| formula | space group | system | method | remark | result |
|---|---|---|---|---|---|
| α-Al$_{2}$O$_{3}$ | - | diffusion of interstitial C, path: the lowest for long-range travel, charge +4 | DFT-PBEsol | depends on the cell's size; a rival form or path lies close; not checked against measurements | volume of migration, defined as +∂E$_{m}$/∂p 4.0 Å³; ∂E$_{m}$/∂ε$_{biax}$ in the (001) plane, tensile strain positive -281 meV/%; minimum strain derivative of the migration barrier over orientations, uniaxial stress along [100] (tensile strain positive) -178 meV/%; maximum strain derivative of the migration barrier over orientations, uniaxial stress along [100] (tensile strain positive) 2 meV/% |
| WC-type TaN | - | $\mathrm{V_{N}}$-mediated $\mathrm{P_{N}}$ diffusion, path: the lowest for long-range travel within one plane | RPBE | a rival form or path lies close; a doubtful electronic state; not checked against measurements | volume of migration, defined as +∂E$_{m}$/∂p 1.8 Å³; ∂E$_{m}$/∂ε$_{biax}$ in the (001) plane, tensile strain positive -104 meV/%; minimum strain derivative of the migration barrier over orientations, uniaxial stress along [100] (tensile strain positive) -72 meV/%; maximum strain derivative of the migration barrier over orientations, uniaxial stress along [100] (tensile strain positive) 33 meV/% |
| α-Ti | P63/mmc | Ta migration by the vacancy mechanism, path: the lowest for long-range travel, on Ti's site, paired with a vacancy of Ti | DFT (r2SCAN) | a rival form or path lies close; the same calculation in PBEsol missed its lab check | volume of migration, defined as +∂E$_{m}$/∂p -2.9 Å³; ∂E$_{m}$/∂ε$_{biax}$ in the (001) plane, tensile strain positive 31 meV/%; minimum strain derivative of the migration barrier over orientations, uniaxial stress along [100] (tensile strain positive) -7 meV/%; maximum strain derivative of the migration barrier over orientations, uniaxial stress along [100] (tensile strain positive) 44 meV/% |
| cubic GaP | - | $\mathrm{V_{P}}$-mediated $\mathrm{S_{P}}$ diffusion, path: the lowest for long-range travel, charge -2 | DFT-PBEsol | a rival form or path lies close; not checked against measurements | volume of migration, defined as +∂E$_{m}$/∂p -1.1 Å³; strain derivative of the migration barrier for biaxial strain in the (001) plane (tensile positive), minimum over orientations -8 meV/%; rate of change of the diffusion barrier with equibiaxial tensile strain in the (001) plane, highest value over orientations 28 meV/%; minimum strain derivative of the migration barrier over orientations, uniaxial stress along [110] (tensile strain positive) -97 meV/%; maximum strain derivative of the migration barrier over orientations, uniaxial stress along [110] (tensile strain positive) 116 meV/% |
| MgO | #225 | diffusion of interstitial Ni, path: the lowest for long-range travel, charge +2 | DFT (r2SCAN) | a rival form or path lies close; not checked against measurements | volume of migration, defined as +∂E$_{m}$/∂p 0.4 Å³ |
| Si2N2O | Cmc21 | Au migration by the interstitial mechanism, path: the lowest for long-range travel along one line, charge -1 | DFT-PBEsol | a rival form or path lies close; not checked against measurements | volume of migration, defined as +∂E$_{m}$/∂p 2.6 Å³; ∂E$_{m}$/∂ε$_{biax}$ in the (001) plane, tensile strain positive -63 meV/%; strain sensitivity of the diffusion (migration) barrier, ∂E$_{m}$/∂ε, uniaxial stress along [100], tension positive -24 meV/% |
| zinc-blende InP | F-43m | K migration by the interstitial mechanism, path: the lowest for long-range travel, charge +1 | DFT-PBEsol | the same calculation in r2SCAN missed its lab check | volume of migration, defined as +∂E$_{m}$/∂p 6.2 Å³; ∂E$_{m}$/∂ε$_{biax}$ in the (001) plane, tensile strain positive -23 meV/%; minimum strain derivative of the migration barrier over orientations, uniaxial stress along [110] (tensile strain positive) -56 meV/%; maximum strain derivative of the migration barrier over orientations, uniaxial stress along [110] (tensile strain positive) 33 meV/% |
| zinc-blende GaAs | #216 | diffusion of interstitial K, path: the lowest for long-range travel, charge +1 | DFT-PBEsol | the same calculation in r2SCAN missed its lab check | volume of migration, defined as +∂E$_{m}$/∂p 1.6 Å³; strain derivative of the migration barrier for biaxial strain in the (001) plane (tensile positive), minimum over orientations -35 meV/%; rate of change of the diffusion barrier with equibiaxial tensile strain in the (001) plane, highest value over orientations 7 meV/%; minimum strain derivative of the migration barrier over orientations, uniaxial stress along [110] (tensile strain positive) -79 meV/%; maximum strain derivative of the migration barrier over orientations, uniaxial stress along [110] (tensile strain positive) 48 meV/% |
| W | Im-3m | Mo migration by the vacancy mechanism, path: the lowest for long-range travel, on W's site, paired with a vacancy of W | DFT (r2SCAN) | a rival form or path lies close; the same calculation in PBEsol missed its lab check | volume of migration, defined as +∂E$_{m}$/∂p 0.8 Å³; strain derivative of the migration barrier for biaxial strain in the (110) plane (tensile positive), minimum over orientations -74 meV/%; rate of change of the diffusion barrier with equibiaxial tensile strain in the (110) plane, highest value over orientations 36 meV/%; strain sensitivity of the diffusion (migration) barrier, ∂E$_{m}$/∂ε, uniaxial stress along [100], tension positive -7 meV/% |
| Ni | Fm-3m | Ge migration by the vacancy mechanism, path: the lowest for long-range travel, on Ni's site, paired with a vacancy of Ni | DFT-PBEsol | the same calculation in RPBE missed its lab check | volume of migration, defined as +∂E$_{m}$/∂p 1.7 Å³; strain derivative of the migration barrier for biaxial strain in the (111) plane (tensile positive), minimum over orientations -40 meV/%; rate of change of the diffusion barrier with equibiaxial tensile strain in the (111) plane, highest value over orientations -19 meV/%; minimum strain derivative of the migration barrier over orientations, uniaxial stress along [100] (tensile strain positive) -82 meV/%; maximum strain derivative of the migration barrier over orientations, uniaxial stress along [100] (tensile strain positive) 31 meV/% |
| Au | #225 | diffusion of interstitial C, path: the lowest for long-range travel | RPBE | the same calculation in PBEsol missed its lab check | volume of migration, defined as +∂E$_{m}$/∂p -0.9 Å³; strain derivative of the migration barrier for biaxial strain in the (111) plane (tensile positive), minimum over orientations -61 meV/%; rate of change of the diffusion barrier with equibiaxial tensile strain in the (111) plane, highest value over orientations 25 meV/%; strain sensitivity of the diffusion (migration) barrier, ∂E$_{m}$/∂ε, uniaxial stress along [100], tension positive 1 meV/% |
| cubic BAs | #216 | $\mathrm{V_{B}}$-mediated $\mathrm{Zr_{B}}$ diffusion, path: the lowest for long-range travel, charge -2 | DFT (r2SCAN) | a rival form or path lies close; not checked against measurements | volume of migration, defined as +∂E$_{m}$/∂p -0.7 Å³; strain derivative of the migration barrier for biaxial strain in the (001) plane (tensile positive), minimum over orientations -199 meV/%; rate of change of the diffusion barrier with equibiaxial tensile strain in the (001) plane, highest value over orientations 153 meV/%; minimum strain derivative of the migration barrier over orientations, uniaxial stress along [110] (tensile strain positive) -184 meV/%; maximum strain derivative of the migration barrier over orientations, uniaxial stress along [110] (tensile strain positive) 139 meV/% |
| cubic Y$_{2}$O$_{3}$ | - | $\mathrm{V_{Y}}$-mediated $\mathrm{Fe_{Y}}$ diffusion, path: the lowest for long-range travel, charge -3 | DFT (r2SCAN) | a rival form or path lies close; not checked against measurements | volume of migration, defined as +∂E$_{m}$/∂p -3.0 Å³ |
| B4 ZnO | - | diffusion of interstitial Pd, path: the lowest for long-range travel, charge 0 | hybrid DFT (HSE06) | a rival form or path lies close; not checked against measurements | volume of migration, defined as +∂E$_{m}$/∂p 0.2 Å³; ∂E$_{m}$/∂ε$_{biax}$ in the (001) plane, tensile strain positive -5 meV/%; minimum strain derivative of the migration barrier over orientations, uniaxial stress along [100] (tensile strain positive) -7 meV/%; maximum strain derivative of the migration barrier over orientations, uniaxial stress along [100] (tensile strain positive) 3 meV/% |